Calculated properties

Task: estimate the DFT-PBEsol result for BP (F-43m) (in shear on (111) along [1-10], other stresses relaxed).
Answer: shear force per unit deformed area at 21% shear strain 23.3 GPa, shear force per unit deformed area at 24.5% shear strain 24.9 GPa, shear force per unit deformed area at 28% shear strain 25.9 GPa, shear force per unit deformed area at 31.5% shear strain 26.6 GPa, shear force per unit deformed area at 35% shear strain 26.8 GPa and shear force per unit deformed area at 38.5% shear strain 25.9 GPa

Q: What does DFT-PBEsol give for cobalt disilicide (Fm-3m) (fluorite structure, (111)[1-10] shear, other stress components relaxed) (remark: past the first instability in r2SCAN)?
A: The shear force per unit deformed area at 14% shear strain is 7.04 GPa, the shear force per unit deformed area at 17.5% shear strain is 8.46 GPa, the shear force per unit deformed area at 21% shear strain is 10.5 GPa, the shear force per unit deformed area at 24.5% shear strain is 12.2 GPa, the shear force per unit deformed area at 28% shear strain is 14.9 GPa and the shear force per unit deformed area at 31.5% shear strain is 17.1 GPa.

Task: estimate the DFT-PBEsol result for titanium disilicide (P6222) (C40-type structure, fully relaxed shear deformation in the (0001)[-12-10] system).
Answer: shear force per unit deformed area at 1.4% shear strain 1.33 GPa, shear force per unit deformed area at 3.5% shear strain 3.28 GPa, shear force per unit deformed area at 7% shear strain 6.35 GPa, shear force per unit deformed area at 10.5% shear strain 8.94 GPa, shear force per unit deformed area at 14% shear strain 10.9 GPa and shear force per unit deformed area at 17.5% shear strain 12.4 GPa

Task: estimate the RPBE result for sodium chloride (Fm-3m) (fully relaxed (111)[11-2] shear deformation) (remark: past the first instability in r2SCAN).
Answer: shear force per unit deformed area at 36.8% shear strain 2.96 GPa, shear force per unit deformed area at 38.5% shear strain 2.95 GPa, shear force per unit deformed area at 42% shear strain 2.91 GPa and shear force per unit deformed area at 45.5% shear strain 2.83 GPa